Simulation summary

DFT-PBEsol run on In1 S4 Sb1 [I-4] finished: c13 = 16.38 GPa, c33 = 29.38 GPa, c44 = 14.09 GPa, Hill-averaged Poisson ratio = 0.257, longitudinal sound velocity vl (polycrystalline) = 2.525 km s⁻¹, transverse acoustic velocity vT in polycrystalline form = 1.444 km s⁻¹